Calculated properties

Compound, System, Theory, Length of the new Si-Br bond in the product [Å]
"OH,H-co-terminated Si(100)-(2×1), one OH and one H per dimer, with same-side placement of every OH in the row", "etch step (*Si)2(*SiH)Si(OH) + HBr(g) → (*Si)2(*SiH)SiBr + H2O(g) (HBr replacing OH), cell area 1.18 nm²", r2SCAN+rVV10, 2.27